Simulation summary

Formula; System; Functional; Remark; Isotropic ²⁹Si hyperfine coupling a [MHz]; Axial ²⁹Si hyperfine coupling b (A∥ = a + 2b) [MHz]
Si; Fe substitutional, charge 0, spin 2, about Cs symmetry, nucleus: Si with 4 Si at 2.34 to 2.36 Å, 3.92 Å from the atom with the most spin, mean of 3 alike; DD-PBE0 on HSE06 geometries; the isotropic part lacks core polarization; -4.96; -1.05